DFT results

InAlPSb (001) (P2₁/m) (9.7 Å thick) was studied in TASK, where its density of states within about 0.2 eV of the Fermi level equals 0.345 states/eV per atom.

D022 WNi₃ was studied in mBEEF, where its density of states within about 0.2 eV of the Fermi level equals 0.661 states/eV per atom and its mean Fermi velocity equals 3.175 10⁵ m/s.

Within LDA, BaInTeO₆ (11-20) (P312) (5.5 Å thick) is found to have a density of states within about 0.2 eV of the Fermi level of 1.293 states/eV per atom.

Within HSE06, a thin (001)-oriented layer of Ta₁₀Nb (thickness ≈ 7 Å, indexed as {510} in the underlying cubic cell, W substituted for the outermost Ta) is found to have a density of states within about 0.2 eV of the Fermi level of 0.714 states/eV per atom.